First-principles data

According to rVV10, WMoTeSe3 in P1 (+1% uniaxial strain along [001]) (remark: doubtful: it relaxed to a cell whose proportions differ from the given one's by over 8%) has a hole effective mass (harmonic mean over directions) of 1.049 m_e, a strain energy of 0.967 meV/atom and a uniaxial stress (tension positive) of 1.361 GPa. At the PBE+D3(BJ) level, orthorhombic GaSBr in No. 59 shows a maximum distance from S to its first-shell neighbors of 2.536 Å.